| Crystal | Space group | Functional | DOS within ~0.4 eV of EF [states/eV per atom] |
|---|---|---|---|
| Pb3HfNb2O9 | Cmmm | LDA | 0.302 |